Calculated properties

Crystal, System, Method, Result
"initially bare Ge(100), with buckled dimers (p(2×2)), then modified (added O: 0.8 per nm²)", "recoil ejection of O from the surface, kick along the outward normal to the O atom, which has 2 O-Ge bonds to the surface and is outermost, 1.28 nm² cell at 0 K, one trajectory after a recoil of 7.036 eV", r²SCAN molecular dynamics, restoring force F acting on the recoiling O atom at 5.98 fs 3.35 eV/Å; restoring force F acting on the recoiling O atom at 12.84 fs 4.35 eV/Å; restoring force F acting on the recoiling O atom at 20.2 fs 3.27 eV/Å; restoring force F acting on the recoiling O atom at 32.3 fs 1.00 eV/Å; restoring force F acting on the recoiling O atom at 47.17 fs 0.59 eV/Å; restoring force F acting on the recoiling O atom at 64.37 fs 0.35 eV/Å
"aminated m-HfO₂(001) with 3.8 NH₂ and 3.8 OH per nm², all in bridging positions", "recoil ejection of O from the surface, kick along the outward normal to the O atom, which has 2 O-Hf bonds to the surface and lies 1.25 Å below the highest atom, 1.06 nm² cell at 0 K, one trajectory after a recoil of 11.03 eV", r²SCAN molecular dynamics, restoring force F acting on the recoiling O atom at 55.24 fs 0.58 eV/Å; restoring force F acting on the recoiling O atom at 67.24 fs 0.37 eV/Å
reconstructed adsorbate-free β-Ga₂O₃(010), "recoil ejection of O from the surface, kick 25° from the outward normal at a random open azimuth to the O atom, which has 2 O-Ga bonds to the surface and is outermost, 1.37 nm² cell at 0 K, one trajectory after a recoil of 9.37 eV", r²SCAN molecular dynamics, restoring force F acting on the recoiling O atom at 6.11 fs 3.42 eV/Å; restoring force F acting on the recoiling O atom at 11.99 fs 3.21 eV/Å; restoring force F acting on the recoiling O atom at 18.6 fs 2.88 eV/Å; restoring force F acting on the recoiling O atom at 28.5 fs 2.10 eV/Å; restoring force F acting on the recoiling O atom at 39.74 fs 1.36 eV/Å; restoring force F acting on the recoiling O atom at 53.99 fs 0.62 eV/Å